DFT results

Ti4N3 [Cmmm], uniaxial strain ∥ [010]: -1.5%
functional: r2SCAN
longest Ti bond length in the first coordination shell: 2.124 Å
avg. transverse strain εT: 0.507 %

ordered Zr1.5Ti1.5Te2 [Amm2]
functional: r²SCAN+D3(BJ)
longest Ti bond length in the first coordination shell: 3.610 Å

Ti2VSi3 [Amm2], pressure: 8 GPa
functional: r2SCAN
longest Ti bond length in the first coordination shell: 2.847 Å
volume change: -4.582 %

Pb2ZrTiO6 [Cm], -3% biaxial strain in the (010) plane
functional: HSE06
longest Ti bond length in the first coordination shell: 1.894 Å
lattice strain perpendicular to the (010) planes: 2.015 %

PbTi2O5 [Pmmn], pressure: 3 GPa
functional: r2SCAN
longest Ti bond length in the first coordination shell: 2.015 Å
volume change: -11.78 %

Ti2VMoN2 [Imm2], uniaxial strain ∥ [001]: -1%
functional: r2SCAN
longest Ti bond length in the first coordination shell: 2.128 Å
avg. transverse strain εT: 0.247 %

TiTa3Si2 [Fmm2]
functional: r2SCAN
longest Ti bond length in the first coordination shell: 3.295 Å

HfTiTe4 [P2/m], at 6 GPa
functional: r²SCAN+D3(BJ)
longest Ti bond length in the first coordination shell: 2.749 Å
volume change: -12.65 %